LaLu2BiO6 (Pmn21) was studied in DFT-r2SCAN, where its enthalpy of formation equals -3.2 eV/atom.

Within HSEsol, CdCN₂ (No. 166) is found to have a magnetic moment per atom of 0.0 μ_B/atom.